Computed values

ordered NbAs$_{0.75}$P$_{0.25}$ [C2] / r²SCAN / speed of sound (shear waves, polycrystal) 3.656 km s⁻¹ / Debye temperature from elastic constants 469.1 K